First-principles data

Calculations on In₈As₃Sb₅ (#2) with LDA yield a DOS within ~0.4 eV of EF of 0.547 states/eV per atom.
Calculations on a neutral Se vacancy in NaInSeTe (Cc) (32-atom cell, from the pure elements) with PBEsol yield an energy of formation of 1.6 eV.
With r²SCAN, we obtain for Cu₂TiSeTe₂ (#36) an atomic volume of 22 Å3/atom.
Calculations on ZrPd₆Au₂ (#12) with r²SCAN yield a heat of formation of -0.4 eV atom⁻¹.
With PBEsol, we obtain for Al2PAs (P-1) an atomic volume of 17 Å3/atom.
Calculations on neutral antisite yttrium on the indium sublattice (YIn) in YInGeS₄ (#4) (pure-element reservoirs, 28-atom supercell) with SCAN+rVV10 (remark: doubtful: it includes the strain energy of another functional's geometry) yield an energy of formation of -2.7 eV.
With LDA, we obtain for the (100) surface of SrNiAgGe (P4/nmm) (4.0 Å film) a work function Φ of 3.9 eV.
Calculations on an aluminum atom occupying a silicon lattice site (AlSi) (next to 9 Si, 4 Ti and 1 W) in Ti₃WSi₈ (#21) (sublattice concentration 1/16) with PBEsol yield a substitutional energy of 0.3 eV.